Relaxed structures from a DFT study of an O vacancy near the interface of Al2O3 on In-terminated InAs(001)

They can include metastable forms and reference structures, such as a clean host or a free molecule. Learned potentials proposed many of the starting structures, and made any amorphous part.

A periodic cell (Al62As40H2In48O103, charge +1, net moment 1 μB), relaxed in r2SCAN:
255
Lattice="12.2171 0 0 0 12.2171 0 -0.1269 -0.2775 28.9809" pbc="T T T"
O 10.098 9.676 0.013
In 9.317 11.667 0.033
In 3.373 5.364 0.069
In 2.701 0.116 0.319
In 8.905 6.045 0.503
In 6.172 2.847 0.565
In 6.311 8.781 0.558
In 11.932 9.003 0.732
As 1.451 4.169 1.475
As 4.472 7.285 1.647
As 10.706 1.141 1.712
As 1.528 10.516 1.834
As 7.588 10.641 1.839
As 4.427 1.389 1.866
As 7.579 4.442 2.061
As 10.634 7.239 2.079
In 9.223 2.761 3.263
In 0.101 5.697 3.321
In 3.056 8.883 3.273
In 9.084 9.01 3.334
In 2.917 2.94 3.354
In 5.963 5.964 3.443
In -0.004 12.027 3.408
In 5.998 12.038 3.368
As 7.591 1.343 4.829
As 1.515 7.376 4.817
As 4.518 10.439 4.847
As 1.492 1.357 4.909
As 10.702 4.279 4.855
As 4.459 4.402 4.923
As 7.565 7.486 4.878
As 10.647 10.483 4.88
In 9.126 5.887 6.306
In 6.061 2.86 6.38
In 12.167 8.904 6.362
In 6.069 8.985 6.437
In 3.019 12 6.381
In 9.091 12.018 6.388
In 12.165 2.818 6.468
In 2.99 5.94 6.48
As 4.54 1.318 7.909
As 10.592 1.323 7.948
As 7.588 4.408 7.882
As 10.618 7.393 7.894
As 1.462 10.482 7.873
As 1.449 4.383 7.965
As 4.563 7.455 7.964
As 7.57 10.527 7.961
In 3.001 2.842 9.444
In 9.097 8.941 9.431
In 3.041 9.039 9.423
In 12.144 11.997 9.417
In 9.075 2.891 9.453
In 6.078 5.894 9.484
In 12.093 5.866 9.485
In 6.057 12.066 9.51
As 1.506 7.437 10.83
As 10.623 10.491 10.938
As 1.423 1.338 10.959
As 7.561 1.423 11.031
As 4.538 4.331 10.982
As 7.592 7.433 11.008
As 4.493 10.573 11.022
As 10.573 4.35 11.071
In 0.034 8.963 12.343
In 2.967 5.913 12.39
In 6.026 8.976 12.492
In 9.115 12.057 12.457
In 2.974 -0.067 12.552
In 12.111 2.781 12.57
In 6.019 2.881 12.648
In 9.113 5.958 12.616
As 4.376 7.484 13.91
As 10.832 7.487 13.903
As 7.495 10.631 13.922
As 1.438 4.413 13.976
As 1.407 10.549 13.955
As 10.649 1.199 14.178
As 4.457 1.369 14.221
As 7.463 4.517 14.194
In 9.213 9.144 15.167
In 8.774 2.575 15.365
In 3.186 3.275 15.532
In 0.009 5.944 15.537
In 2.917 9.13 15.519
In 5.731 6 15.636
H 8.248 7.695 15.666
In 12.013 11.657 15.706
In 5.901 11.86 15.709
O 7.196 1.324 16.003
O 4.715 10.089 16.121
O 11.001 9.896 16.269
O 4.002 5.008 16.515
O 10.88 5.149 16.77
O 6.362 7.558 16.918
O 1.37 6.716 17.024
O 1.153 0.093 17.223
O 3.742 7.708 17.155
Al 5.136 8.767 17.219
O 8.238 9.841 17.228
O 2.373 2.634 17.355
O 8.905 2.689 17.416
O 1.722 9.643 17.494
Al 3.02 6.096 17.576
O 9.728 7.775 17.62
Al 7.929 8.095 17.575
Al 7.239 1.378 17.772
O 11.445 1.835 17.811
O 8.142 5.378 17.829
Al 9.788 5.994 17.75
O 5.996 0.086 17.935
Al 0.91 1.704 17.937
Al 10.757 9.212 17.87
Al 1.331 8.087 18.16
Al 1.827 11.168 18.387
O 8.641 0.488 18.451
Al 8.638 10.975 18.494
Al 8.192 3.812 18.559
O 5.637 9.63 18.626
Al 9.958 1.791 18.709
O 6.703 2.815 18.74
O 10.405 10.696 18.779
O 3.389 11.517 18.937
Al 2.92 3.164 18.972
O 2.597 4.905 18.973
O 12 8.49 18.962
Al 5.065 11.262 18.981
O 7.523 7.741 19.305
O 5.496 5.163 19.448
O 2.409 7.392 19.365
O 10.038 5.946 19.49
O 1.583 2.149 19.613
O 9.198 3.101 19.854
Al 6.359 6.541 19.911
O 8.012 10.225 19.913
O 0.751 11.575 19.879
O 4.211 2.682 20.104
Al 5.781 3.575 20.057
Al 11.155 11.566 20.125
Al 6.546 9.19 20.191
O 10.585 0.99 20.312
O 0.239 6.235 20.41
O 5.259 7.854 20.421
O 11.545 3.434 20.522
Al 11.139 5.083 20.531
Al 1.955 5.741 20.455
Al 11.614 7.87 20.616
Al 3.548 7.955 20.582
O 5.517 10.849 20.754
Al 9.069 6.641 20.852
O 9.865 8.202 20.973
Al 0.844 2.848 21.052
O 7.461 6.11 21.249
O 2.947 9.466 21.262
Al 1.494 0.012 21.408
Al 10.07 2.453 21.365
Al 8.906 9.793 21.403
O 10.59 10.592 21.501
O 3.253 0.153 21.627
O 6.67 3.629 21.594
O 1.757 4.256 21.593
O 3.093 6.558 21.559
O 5.881 1.143 21.698
Al 4.188 1.711 21.662
O 10.109 5.533 21.87
O 7.337 8.881 21.948
Al 4.053 10.728 21.91
O 0.793 1.464 22.131
O 0.201 8.343 22.076
O 8.252 11.284 22.213
Al 6.563 11.775 22.201
O 8.741 1.751 22.351
Al 1.618 9.409 22.518
O 0.811 11 22.469
Al 7.05 2.219 22.621
Al 7.086 5.18 22.715
O 3.784 2.769 22.962
O 10.944 3.074 22.979
Al 4.048 6.454 23.016
O 5.292 5.204 23.059
Al 11.375 10.904 23.072
O 5.343 10.965 23.154
O 4.824 7.968 23.27
Al 8.947 0.231 23.398
Al 1.609 4.576 23.402
O 0.207 5.581 23.423
Al 6.547 8.22 23.401
O 10.804 0.345 23.468
O 8.448 4.366 23.545
Al 10.477 4.929 23.553
O 2.983 10.489 23.617
Al 12.032 1.779 23.679
O 7.16 0.58 23.807
Al 0.105 7.354 23.79
O 1.771 8.316 23.845
O 7.253 6.668 23.944
Al 4.778 3.759 23.957
O 2.9 5.64 24.14
O 6.323 2.855 24.211
O 10.519 6.741 24.201
O 1.09 3.147 24.31
O 11.22 9.767 24.372
Al 4.27 11.371 24.436
O 8.948 11.185 24.783
O 6.601 9.117 25.007
O 4.531 0.733 25.063
Al 8.359 3.65 25.139
Al 2.661 9.276 25.054
O 0.503 0.951 25.316
Al 6.472 1.286 25.329
O 10.07 4.223 25.396
O 4.472 4.444 25.611
O 0.391 7.521 25.617
Al 7.517 10.535 25.582
Al 7.237 6.367 25.708
Al 10.111 10.188 25.73
Al 3.629 6.07 25.827
O 3.479 7.889 25.84
O 4.26 10.222 25.766
O 8.203 1.998 25.88
Al 1.291 2.487 25.93
Al 10.41 6.858 25.913
Al 5.164 8.502 26.103
O 1.482 10.23 26.071
O 7.234 4.612 26.178
O 5.606 6.78 26.289
O 6.494 11.778 26.281
O 8.7 7.002 26.455
Al 0.084 9.12 26.519
Al 0.594 11.806 26.47
O 10.55 8.523 26.57
Al 4.104 1.377 26.657
O 5.67 2.202 26.772
O 2.757 2.351 26.771
Al 5.667 3.981 26.79
O 11.386 10.846 26.79
Al 10.904 4.075 26.934
O 8.541 9.934 26.863
O 0.249 3.273 27.096
O 11.427 5.798 27.075
Al 0.812 6.627 27.081
Al 5.154 10.976 27.136
O 2.4 5.805 27.171
Al 8.729 1.768 27.557
Al 9.029 8.448 27.708
O 5.552 9.365 27.694
O 4.073 -0.045 27.762
O 10.15 2.709 27.849
O 1 0.399 28.022
O 0.647 8.16 27.993
H 9.335 4.921 28.076
O 5.077 4.224 28.431
O 7.591 1.457 28.776
O 7.892 7.574 28.815
In 12.081 2.087 28.876

A periodic cell (Al62As40H2In48O103, charge +1, net moment 1 μB), relaxed in r2SCAN:
255
Lattice="12.2171 0 0 0 12.2171 0 -0.1269 -0.2775 28.9809" pbc="T T T"
In 3.368 5.3 0.027
O 10.049 9.76 0.034
In 2.71 0.093 0.333
In 6.265 2.635 0.385
In 9.136 11.66 0.426
In 8.925 6.048 0.469
In 6.262 8.707 0.525
In 11.9 9.058 0.705
As 1.464 4.131 1.478
As 4.443 7.216 1.628
As 10.738 1.133 1.714
As 4.486 1.337 1.84
As 1.538 10.49 1.833
As 7.602 4.314 1.906
As 10.659 7.231 2.036
As 7.452 10.475 2.009
In 9.237 2.745 3.269
In 2.954 2.893 3.332
In 0.094 5.669 3.308
In 5.989 5.851 3.344
In 3.059 8.836 3.27
In 9.095 8.896 3.405
In 0.01 11.984 3.417
In 5.943 12.013 3.472
As 7.605 1.32 4.837
As 1.51 7.339 4.81
As 1.509 1.323 4.897
As 10.705 4.258 4.859
As 4.482 4.361 4.899
As 7.541 7.365 4.873
As 4.477 10.381 4.896
As 10.649 10.444 4.883
In 9.124 5.833 6.337
In 6.064 2.826 6.391
In 6.073 8.917 6.428
In 12.171 8.867 6.372
In 2.997 11.969 6.414
In 9.096 11.983 6.399
In 12.179 2.787 6.459
In 3.002 5.902 6.46
As 4.539 1.288 7.918
As 10.601 1.297 7.945
As 7.582 4.367 7.907
As 10.615 7.361 7.901
As 1.447 10.447 7.897
As 7.567 10.48 7.949
As 1.46 4.353 7.956
As 4.561 7.411 7.968
In 3.006 2.82 9.449
In 9.099 8.916 9.435
In 3.045 9.005 9.427
In 12.137 11.973 9.433
In 9.082 2.854 9.463
In 12.104 5.838 9.481
In 6.074 5.861 9.499
In 6.065 12.032 9.505
As 1.507 7.411 10.838
As 10.615 10.469 10.949
As 1.424 1.319 10.962
As 7.56 1.393 11.036
As 4.533 4.308 10.999
As 7.589 7.412 11.01
As 4.496 10.548 11.021
As 10.579 4.328 11.069
In 0.034 8.945 12.343
In 2.968 5.897 12.403
In 2.981 -0.084 12.548
In 6.028 8.958 12.495
In 9.115 12.04 12.467
In 12.115 2.765 12.572
In 9.117 5.939 12.61
In 6.024 2.861 12.652
As 4.378 7.472 13.92
As 10.828 7.474 13.905
As 7.491 10.618 13.928
As 1.433 4.402 13.984
As 1.407 10.538 13.951
As 10.651 1.189 14.182
As 4.457 1.356 14.223
As 7.466 4.507 14.193
In 9.219 9.141 15.167
In 8.779 2.569 15.363
In 3.19 3.269 15.528
In 0.009 5.94 15.54
In 2.919 9.129 15.515
In 5.744 5.995 15.642
H 8.247 7.698 15.684
In 12.021 11.653 15.702
In 5.905 11.856 15.712
O 7.199 1.321 16.004
O 4.711 10.091 16.127
O 11.001 9.899 16.271
O 4.005 5.005 16.512
O 10.883 5.154 16.783
O 6.356 7.562 16.928
O 1.369 6.722 17.026
O 1.149 0.102 17.226
O 3.736 7.711 17.172
Al 5.131 8.77 17.226
O 8.237 9.852 17.23
O 2.371 2.644 17.354
O 8.902 2.698 17.415
O 1.723 9.654 17.494
Al 3.02 6.094 17.561
O 9.729 7.786 17.623
Al 7.929 8.105 17.571
Al 9.787 6.005 17.75
Al 7.238 1.387 17.773
O 11.444 1.851 17.816
O 8.139 5.391 17.827
O 5.995 0.096 17.939
Al 0.909 1.715 17.936
Al 10.757 9.223 17.874
Al 1.333 8.097 18.159
Al 1.825 11.178 18.388
O 8.641 0.5 18.455
Al 8.638 10.987 18.493
Al 8.191 3.825 18.554
O 5.632 9.64 18.63
Al 9.957 1.805 18.709
O 6.702 2.827 18.739
O 10.403 10.707 18.785
O 3.386 11.528 18.943
Al 2.917 3.181 18.968
O 2.596 4.923 18.971
O 12.001 8.504 18.963
Al 5.061 11.273 18.982
O 7.526 7.757 19.305
O 5.495 5.178 19.443
O 2.394 7.415 19.383
O 10.033 5.961 19.489
O 1.581 2.166 19.613
O 9.197 3.118 19.852
Al 6.358 6.556 19.902
O 8.009 10.244 19.914
O 0.749 11.588 19.884
O 4.208 2.701 20.1
Al 5.779 3.59 20.051
Al 11.153 11.582 20.129
Al 6.547 9.203 20.189
O 10.584 1.006 20.316
Al 1.954 5.767 20.449
O 0.235 6.254 20.415
O 5.258 7.867 20.423
O 11.543 3.454 20.523
Al 11.135 5.103 20.53
Al 11.614 7.888 20.616
Al 3.547 7.974 20.584
Al 9.065 6.664 20.845
O 5.515 10.864 20.758
Al 0.844 2.869 21.049
O 9.865 8.224 20.969
O 7.459 6.129 21.242
O 2.947 9.485 21.268
Al 1.491 0.031 21.41
Al 10.072 2.475 21.362
Al 8.906 9.812 21.402
O 10.588 10.613 21.511
O 3.25 0.172 21.628
O 6.662 3.648 21.594
O 1.755 4.279 21.59
O 3.094 6.576 21.562
O 5.879 1.163 21.686
Al 4.185 1.729 21.654
O 10.111 5.561 21.87
O 7.338 8.899 21.947
Al 4.05 10.748 21.916
O 0.795 1.486 22.132
O 0.193 8.364 22.082
O 8.25 11.302 22.213
Al 6.56 11.793 22.185
O 8.74 1.777 22.347
Al 1.614 9.429 22.517
O 0.809 11.02 22.477
Al 7.046 2.237 22.614
Al 7.083 5.201 22.706
O 3.787 2.786 22.957
O 10.945 3.1 22.979
Al 4.049 6.476 23.015
O 5.292 5.225 23.061
Al 11.372 10.927 23.083
O 5.343 10.998 23.157
O 4.824 7.989 23.272
Al 8.949 0.258 23.387
Al 1.608 4.601 23.395
O 0.206 5.607 23.425
Al 6.548 8.237 23.395
O 10.806 0.373 23.469
O 8.448 4.391 23.528
Al 10.484 4.958 23.551
O 2.986 10.517 23.619
Al 12.035 1.806 23.677
O 7.156 0.609 23.789
Al 0.1 7.378 23.786
O 1.773 8.338 23.845
O 7.254 6.686 23.94
Al 4.774 3.782 23.953
O 2.905 5.654 24.137
O 6.316 2.874 24.217
O 10.516 6.767 24.205
O 1.094 3.175 24.307
O 11.211 9.802 24.396
Al 4.27 11.404 24.44
O 8.947 11.237 24.788
O 6.601 9.136 24.998
O 4.529 0.776 25.067
Al 8.359 3.685 25.115
Al 2.664 9.3 25.05
O 0.516 0.982 25.314
Al 6.458 1.293 25.305
O 10.07 4.234 25.392
O 4.477 4.457 25.615
O 0.369 7.561 25.611
Al 7.514 10.558 25.564
Al 7.247 6.396 25.704
O 8.204 2.023 25.842
Al 3.62 6.085 25.823
O 3.482 7.906 25.834
O 4.256 10.244 25.763
Al 10.1 10.241 25.757
Al 1.297 2.521 25.928
Al 10.417 6.913 25.918
Al 5.166 8.518 26.091
O 1.485 10.259 26.061
O 7.244 4.634 26.175
O 6.474 11.794 26.242
O 5.615 6.8 26.291
O 8.702 7.046 26.449
Al 0.077 9.165 26.504
Al 0.608 11.836 26.465
O 10.546 8.571 26.602
Al 4.104 1.401 26.668
O 5.709 2.204 26.818
O 2.77 2.397 26.769
Al 5.676 4.012 26.797
O 11.388 10.902 26.792
Al 10.901 4.113 26.936
O 8.531 9.984 26.855
O 0.238 3.289 27.093
O 11.433 5.831 27.065
Al 0.811 6.669 27.076
Al 5.157 10.989 27.129
O 2.384 5.821 27.15
Al 8.752 1.819 27.479
Al 9.013 8.51 27.715
O 5.557 9.379 27.687
O 4.085 -0.025 27.759
O 10.148 2.721 27.85
O 1.039 0.418 28.015
H 9.37 4.953 28.021
O 0.643 8.205 27.982
O 5.094 4.196 28.439
O 7.815 0.992 28.64
O 7.899 7.588 28.812
In -0.092 2.09 28.875

A periodic cell (Al62As40H2In48O103, charge +2), relaxed in HSE06:
255
Lattice="12.2171 0 0 0 12.2171 0 -0.1269 -0.2775 28.9809" pbc="T T T"
O 10.089 9.744 0.017
In 3.414 5.25 0.092
In 6.259 8.652 0.307
In 2.697 12.175 0.279
In 6.245 2.505 0.37
In 8.981 6.042 0.463
In 9.143 11.606 0.5
In 11.865 8.98 0.808
As 1.485 4.082 1.501
As 4.521 7.19 1.603
As 10.748 1.12 1.691
As 4.472 1.22 1.806
As 7.641 4.238 1.802
As 1.537 10.426 1.853
As 7.41 10.357 1.951
As 10.627 7.177 2.131
In 9.235 2.707 3.25
In 2.988 2.818 3.313
In 0.131 5.62 3.319
In 6.04 5.781 3.287
In 3.1 8.782 3.251
In 9.056 8.875 3.435
In 5.973 11.945 3.433
In 0.021 11.955 3.4
As 7.613 1.271 4.807
As 10.715 4.207 4.837
As 1.542 7.303 4.797
As 1.524 1.28 4.883
As 4.516 4.314 4.853
As 7.537 7.298 4.868
As 4.499 10.339 4.876
As 10.651 10.422 4.864
In 9.144 5.789 6.329
In -0.029 8.842 6.344
In -0.024 2.746 6.446
In 6.08 2.785 6.365
In 3.035 5.852 6.429
In 6.076 8.868 6.42
In 3.014 11.925 6.398
In 9.108 11.958 6.388
As 4.552 1.258 7.895
As 10.613 1.266 7.934
As 1.478 4.321 7.928
As 7.595 4.322 7.889
As 10.637 7.333 7.871
As 1.458 10.416 7.88
As 7.58 10.444 7.923
As 4.562 7.374 7.952
In 3.018 2.791 9.434
In 9.122 8.89 9.414
In 3.054 8.976 9.414
In 12.151 11.947 9.423
In 9.1 2.826 9.459
In 6.09 5.835 9.475
In 12.126 5.814 9.457
In 6.078 12.001 9.485
As 1.512 7.395 10.824
As 1.428 1.304 10.95
As 10.639 10.433 10.939
As 7.577 1.358 11.022
As 4.53 4.305 10.974
As 7.607 7.388 10.98
As 4.505 10.527 11.002
As 10.598 4.312 11.05
In 2.965 5.889 12.4
In 0.055 8.918 12.357
In 2.975 -0.111 12.529
In 6.044 8.932 12.465
In 9.14 12.005 12.46
In 12.131 2.759 12.572
In 6.036 2.863 12.608
In 9.138 5.93 12.588
As 4.379 7.479 13.899
As 10.842 7.452 13.915
As 7.524 10.563 13.913
As 1.402 4.436 13.995
As 1.427 10.516 13.974
As 10.696 1.148 14.173
As 4.427 1.395 14.161
As 7.486 4.495 14.154
In 9.279 9.143 15.199
In 8.806 2.542 15.307
In 3.166 3.297 15.517
In 2.946 9.124 15.548
In 0.011 5.976 15.62
In 5.76 6.002 15.589
In 5.897 11.899 15.571
H 8.405 7.652 15.742
In 12.09 11.641 15.77
O 7.22 1.326 15.906
O 4.71 10.136 16.142
O 11.076 9.877 16.308
O 4.001 5.041 16.456
O 6.422 7.594 16.801
O 11.069 5.214 17.034
O 1.414 6.85 17.021
O 3.797 7.741 17.194
Al 5.204 8.779 17.171
O 8.318 9.826 17.217
O 1.298 0.124 17.261
O 2.312 2.724 17.337
O 8.868 2.683 17.369
Al 3.046 6.142 17.515
Al 7.981 8.064 17.555
O 1.796 9.709 17.582
Al 7.211 1.431 17.676
O 9.787 7.788 17.732
O 5.875 0.208 17.751
O 11.399 1.715 17.765
O 8.227 5.405 17.8
Al 0.876 1.729 17.9
Al 9.86 6.021 17.903
Al 10.783 9.24 17.925
Al 1.346 8.163 18.23
O 8.556 0.488 18.411
Al 8.17 3.835 18.506
Al 8.681 10.982 18.471
Al 1.891 11.21 18.486
O 6.643 2.878 18.649
O 5.721 9.662 18.563
Al 9.901 1.777 18.678
O 10.444 10.772 18.753
Al 5.174 11.295 18.825
O 2.567 5.038 18.933
Al 2.81 3.288 18.963
O 12.026 8.583 19.069
O 7.467 7.775 19.257
O 3.474 11.353 19.272
O 5.501 5.276 19.355
O 2.381 7.508 19.473
O 1.484 2.226 19.551
O 9.967 5.96 19.657
O 9.116 3.074 19.808
Al 5.699 3.667 19.948
Al 6.343 6.614 19.948
O 8.109 10.204 19.891
O 0.748 11.675 19.864
O 4.11 2.829 20.09
Al 6.612 9.232 20.142
Al 11.146 11.621 20.122
O 10.544 1.031 20.294
O 11.423 3.506 20.54
Al 1.967 5.856 20.467
O 0.221 6.347 20.533
O 5.271 7.971 20.488
O 5.706 11.083 20.565
Al 11.142 5.174 20.651
Al 3.557 8.049 20.651
Al 11.656 8.005 20.761
Al 0.735 2.905 20.973
Al 9.089 6.657 21.06
O 9.896 8.22 21.131
Al 4.027 11.096 21.232
Al 9.972 2.479 21.343
O 7.439 6.155 21.285
O 3.019 9.6 21.334
Al 1.409 0.132 21.408
O 1.715 4.281 21.442
Al 8.888 9.85 21.441
O 6.431 3.744 21.541
O 10.565 10.648 21.499
O 3.133 0.427 21.571
O 3.156 6.61 21.599
Al 4.087 1.987 21.736
O 5.733 1.326 21.811
O 7.353 8.877 21.917
O 0.696 1.566 22.099
O 10.118 5.52 22.054
O 0.283 8.429 22.243
O 8.132 11.298 22.234
Al 6.43 11.919 22.239
O 8.632 1.77 22.306
O 0.796 11.057 22.389
Al 1.746 9.497 22.639
Al 6.984 2.462 22.697
Al 6.893 5.214 22.7
O 4.941 11.1 22.838
O 3.452 3.114 22.989
O 10.899 3.127 23.022
Al 11.385 10.988 23.057
O 5.18 5.395 23.168
Al 3.811 6.725 23.239
Al 1.871 4.324 23.314
Al 8.87 0.276 23.36
O 10.758 0.422 23.397
O 0.464 5.474 23.409
Al 6.671 8.209 23.403
O 7.932 4.003 23.494
Al 10.899 4.952 23.586
O 2.188 8 23.634
Al 11.972 1.804 23.673
O 4.936 8.007 23.713
O 7.066 0.566 23.804
Al 0.406 7.262 23.769
O 7.377 6.628 23.922
O 2.523 10.408 23.988
Al 4.595 3.972 24.051
O 5.886 2.745 24.234
O 10.875 6.768 24.219
O 1.028 3.085 24.312
O 2.954 5.507 24.271
Al 4.016 11.253 24.289
O 11.261 9.948 24.415
O 8.979 11.34 24.82
O 6.796 9.178 24.909
O 4.392 0.582 25.061
Al 8.365 3.69 25.122
Al 6.27 1.229 25.248
Al 2.412 9.06 25.231
O 10.034 4.375 25.298
O 0.43 0.926 25.364
O 0.781 7.835 25.597
O 4.355 10.134 25.595
Al 7.561 10.612 25.576
Al 7.237 6.348 25.693
Al 5.159 8.478 25.712
Al 10.141 10.308 25.734
O 8.12 2.047 25.787
O 4.455 4.433 25.79
Al 1.242 2.45 25.932
Al 10.388 6.881 25.851
Al 3.697 6.055 25.972
O 3.453 7.834 25.967
O 7.245 4.59 26.22
O 5.622 6.792 26.21
O 6.474 11.795 26.256
O 8.715 7.022 26.381
O 1.508 10.244 26.378
O 10.6 8.519 26.541
Al 0.592 11.816 26.543
Al 4.018 1.255 26.646
Al 0.061 9.207 26.69
O 2.714 2.287 26.756
Al 5.689 3.88 26.835
O 11.565 5.865 26.844
O 8.612 10.005 26.839
O 5.628 2.075 26.867
Al 10.904 4.158 26.872
O 11.361 10.892 26.886
Al 0.912 6.72 27.05
Al 5.131 10.888 26.987
O 0.213 3.292 27.086
O 2.423 5.802 27.275
Al 8.711 1.803 27.392
O 5.614 9.309 27.531
O 4.025 -0.187 27.715
O 10.1 2.731 27.705
Al 9.066 8.514 27.669
H 9.648 5.036 28.045
O 0.999 0.427 28.086
O 0.565 8.127 28.076
O 5.127 4.085 28.493
O 7.88 0.959 28.617
O 7.972 7.553 28.759
In -0.113 2.111 28.854
